Q: What does hybrid DFT (HSE06) give for Ge replacing N (GeN) in GaN (gallium nitride) (charge +2, spin 3/2, about C3v symmetry, nucleus: Ga with 3 N at 1.90 Å and 1 Ge at 2.39 Å, 2.39 Å from the atom with the most spin, mean of 3 alike) (remark: the isotropic part lacks core polarization)?
A: The ⁶⁹Ga isotropic hyperfine coupling is -26.6 MHz and the axial hyperfine coupling constant b of ⁶⁹Ga (with A∥ = a + 2b) is 17.8 MHz.